1. InZr₃N (C2/m, monoclinic): r²SCAN quadrupole coupling size (N) 0.194 MHz, highest NQR line (N) 0.149 MHz